Calculated properties

At the DFT-r2SCAN level, the niobium tungsten carbide NbWC₂ in Pmmm, no. 47 (at a pressure of 3 GPa) shows a volume of 12 Å³/atom.
At the DFT-r2SCAN level, the Nb-Ir compound NbIr in Pmma, no. 51 shows a density of states within about 0.2 eV of the Fermi level of 0.902 states/eV per atom and a mean Fermi velocity of 4.380 10⁵ m/s.